Calculated properties

Calculations on O₃VZn (space group C2/c, No. 15) with G0W0 from HSE06 yield a smallest same-spin direct gap from G0W0 on top of HSE06 of 2.42 eV, an energy separation between spin-up and spin-down conduction band minima from one-shot GW on HSE06 of 0.49 eV, a HSE06+G0W0 band gap of 2.13 eV and a VBM spin splitting (G0W0, HSE06 starting point) of 1.94 eV.